Q: What does HSE06 ΔSCF on r2SCAN geometries give for H(i)–V(P) in ZB InP (charge +2, atom: P with 4 In at 2.51 to 2.60 Å, 4.2 Å from the defect) (remark: such values missed their lab check, which had only other elements; one k-point can split like atoms by about 0.3 eV)?
A: The P 2p core-electron binding energy shift (ΔCEBE) relative to the pristine lattice is 0.65 eV.

Q: What does HSE06 ΔSCF on r2SCAN geometries give for P(Si)–O(C) in 4H-SiC (4H polytype, charge +1, on the Si site with 4 C at 1.88 to 1.89 Å and the C site with 4 Si at 1.88 to 1.90 Å, atom: P with 3 C at 1.84 to 1.85 Å, part of the defect) (remark: such values missed their lab check, which had only other elements)?
A: The P 2p core-level shift with respect to P_Si in the +1 charge state is -2.23 eV.

Q: What does HSE06 ΔSCF on r2SCAN geometries give for P on Si's site next to a vacancy of Si in α-quartz SiO2 (P3221) (charge -3, atom: P with 4 O at 1.46 to 1.60 Å, part of the defect) (remark: such values missed their lab check, which had only other elements; an unsure alignment)?
A: The P 2p core-level shift with respect to P_Si in the +1 charge state is -4.48 eV.

Task: estimate the r2SCAN ΔSCF result for P(Ga) in 3C-GaP (charge 0, atom: P with 3 P at 2.22 Å, part of the defect) (remark: such values missed their lab check, which had only other elements).
Answer: P 2p core-electron binding energy shift (ΔCEBE) relative to the pristine lattice 1.30 eV, initial-state term of ΔEB(P 2p) (defective minus perfect crystal) 1.31 eV and core-hole screening component of the phosphorus 2p XPS chemical shift vs. the defect-free crystal -0.01 eV

Q: What does r2SCAN ΔSCF give for P on Si's site next to interstitial H in β-Si3N4 (P63/m) (charge 0, atom: P with 3 N at 1.73 to 1.79 Å, part of the defect) (remark: such values missed their lab check, which had only other elements)?
A: The P 2p core-level shift with respect to P_Si in the +1 charge state is -2.76 eV, the initial-state P 2p binding-energy shift with respect to the P_Si defect with charge +1 is -2.70 eV and the final-state screening term in ΔEB(P 2p) relative to P_Si(q = +1) is -0.06 eV.